{"formula": "TiNbVN₃", "sg": "Imm2, No. 44", "case": "ε_[100] = +3%, uniaxial", "xc": "r2SCAN+rVV10", "calculated VBM–CBM gap [eV]": 0.00}
{"formula": "Li4AgBr5", "sg": "I4/mmm", "xc": "B3LYP", "calculated smallest valence-to-conduction band gap at the same k-point [eV]": 4.963}
{"formula": "HfNbV₂O₈", "sg": "P2/m, No. 10", "xc": "DFT-LDA", "magnetization M [μ_B/atom]": 0.24}
{"formula": "AuNiZn2", "sg": "Fm-3m", "xc": "GGA-PBEsol", "ΔE_f [eV atom⁻¹]": -0.20}